orthorhombic YCuGa in Pnma, orthorhombic | r2SCAN | net magnetization 0.00 μB per atom
orthorhombic NaVF3 in Fdd2, orthorhombic | r2SCAN+rVV10 | formation energy from the elements -2.98 eV/atom
monoclinic KPdSbO5 in C2/m, monoclinic | r2SCAN+rVV10 | rigidity modulus 21 GPa | Young modulus 56 GPa
BaGa2SnSe6 in P1 | PBEsol | mean atomic volume 27.2 A^3/atom